We ran N12-SX on AuAsTe in #62 and found that its theoretical electronic band gap is 0.00 eV. When the (10-10) face of MgPb2Se3 in #164 (10.8 Å thick layer) is calculated with optB86b-vdW, the theoretical electronic band gap is 0.70 eV. We ran hybrid DFT (HSE06) on a thin (11-20)-oriented layer of HgSnBi2 (film thickness ~9 Å, {110}-oriented with respect to the parent cubic axes, Mg in place of the outermost Hg) and found that its theoretical electronic band gap is 0.00 eV. When Ba2ZnSi2SO6 in #1 (two solute atoms far from each other) is calculated with PET-OMAD-S (machine-learned potential), the energy change ΔE on forming the pair from isolated defects is 0.485 eV. When substitutional As on the Ge site (4-fold site) in Ca2Ir4InGe3 in #115 (6.67% As substitution) is calculated with DFT (PBEsol), the D(E) averaged from about 0.4 eV below to about 0.4 eV above E_F is 0.414 states/eV per atom. We ran hybrid DFT (HSE06) on the (11-20) face of FeCo4Ni in #156 (7.4 Å thick layer) (remark: doubtful: the run may have ended in a false, metastable or unconverged electronic or spin state) and found that its E_vac − E_F is 4.23 eV. We ran HISS on a neutral Sn antisite on the Se site (next to 2 Ge and 1 Sn) in a sheet of Ge6SnSe8 (cell size N_atoms = 30) and found that its EA is 4.47 eV. We ran r2SCAN+rVV10 on substitutional In on the Ga site (3-fold site) in iron trigallide in #136 (site fraction 1/24) and found that its energy of substitution is 0.53 eV.